At the HSE06 level, the (110) surface of Rh4PtAl5 (space group P4/mmm) (4.2 Å film) shows a theoretical band gap of 0.0 eV.